Computed values

Formula; Symmetry; Theory; ρ_calc [g/cc]; ΔE vs. competing phases [meV per atom]; Cohesion energy [eV/atom]
CaRu2O4; Pnma; r²SCAN; 6.65; 101; 5.36